Calculated properties

We ran DFT-PBEsol on zinc-blende gallium bismide and found that its volume per atom is 31.7 Å3/atom.

When CsLiZnF$_{6}$ [P312] is calculated with DFT-HSE06, the calculated energy band gap is 0.00 eV.

When LaPbO$_{2}$Br [I4mm] is calculated with DFT-PBEsol, the Debye temperature from elastic constants is 208.9 K.

When zinc fluorotitanate (ZnTiF$_{6}$) [R$\bar{3}$] is calculated with DFT-HSE06, the calculated minimum vertical band gap is 6.577 eV.

When CdZn2SSe2 [Cm] (+2% uniaxial strain along [100]) is calculated with DFT-PBEsol, the total energy per atom referenced to zero strain is 2.387 meV atom⁻¹ and the uniaxial stress (+ tensile, − compressive) is 1.678 GPa.

We ran DFT-r2SCAN on BaPdTe [P-6m2] and found that its enthalpy of formation is -1.36 eV per atom.

When PtCd$_{2}$ [Cmcm] is calculated with PET-OMAD-S (machine-learned potential), the volume per atom is 17.6 Å3/atom.

We ran DFT-r2SCAN on Al$_{2}$B$_{2}$P$_{3}$As [P3m1] (remark: without LO-TO splitting) and found that its highest-frequency Γ mode without LO–TO splitting is 730 1/cm.

We ran DFT-PBEsol on CoCu$_{2}$In$_{2}$ [P3m1] (at 8 GPa) and found that its density of states within about 0.2 eV of the Fermi energy is 0.696 states/eV per atom and its spin polarization near E$_{F}$ is -13.14 %.

We ran DFT (LDA) on CuSnBi [F$\bar{4}$3m] and found that its volume per atom is 23.2 Å3/atom.

When B$_{2}$NP [P$\bar{4}$m2] is calculated with DFT-r2SCAN, the volume per atom is 8.6 Å3/atom.

We ran SCAN+rVV10 on CsZnAlF6 [P312] and found that its volume per atom is 16.5 Å3/atom.